[PBE+D3(BJ)] Li4CdP2(11-20) (space group R-3m, rhombohedral), 4.4 Å thick film: electron affinity (EA) = 2.43 eV
[r2SCAN+D3(BJ)] W4SSe7 (space group Cm), sheet, 1 layer (remark: doubtful): electron affinity (EA) = 3.59 eV
[HSE06@PBE] alpha-GeTe (space group R3m), (11-20) surface, 6.2 Å film: electron affinity (EA) = 4.16 eV [experimental value: GeTe (R3m): electron affinity 4.2 eV (2e+20 carriers per cm³, from Al-Al2O3-GeTe junction, tunnelling)]
[DFT-LDA] Al5GaN6(10-10) (space group P31m, trigonal), 4.7 Å thick film: electron affinity (EA) = 3.69 eV
[DFT-LDA] rutile SnO2(100) (space group P42/mnm, tetragonal), 4.8 Å thick film: electron affinity (EA) = 6.58 eV [experimental value: SnO2 (P42/mnm): electron affinity 4.5 eV]
[r2SCAN+rVV10] PbF4 (space group I4/mmm), sheet, 3 layers: electron affinity (EA) = 8.47 eV
[PBE+D3(BJ)] HgZnTe2 (space group R3m), (11-20) surface, 4.4 Å film: electron affinity (EA) = 3.44 eV
[HSE06@PBE] YSeH (space group P-6m2), (11-20) surface, 7.6 Å film: electron affinity (EA) = 2.88 eV
[GGA-PBEsol] InNbP2Br2, sheet (remark: doubtful): electron affinity (EA) = 5.57 eV
[HSE] WSeTe, isolated sheet: electron affinity (EA) = 3.43 eV
[DFT-LDA] rutile-type ZrO2 (space group P42/mnm), (001) surface, 8.1 Å film: electron affinity (EA) = 2.46 eV [experimental value: ZrO2 (phase not stated): electron affinity 2.5 eV]
[rev-vdW-DF2] Sb2OS2 (space group C2/m, monoclinic), isolated sheet, number of layers: 1: electron affinity (EA) = 3.71 eV
[r2SCAN+D3(BJ)] BiSbTe3 (space group C2/m, monoclinic), isolated sheet, number of layers: 1: electron affinity (EA) = 4.26 eV
[PBE+D3(BJ)] ZnSiN2(11-20) (space group R3m, rhombohedral), 9.1 Å thick film: electron affinity (EA) = 4.14 eV
[PBE+D3(BJ)] thortveitite-type Mg2As2O7(110), 5.2 Å thick film: electron affinity (EA) = 4.71 eV
[DFT-LDA] GaAlP2(11-20) (space group P3m1, trigonal), 5.8 Å thick film: electron affinity (EA) = 4.79 eV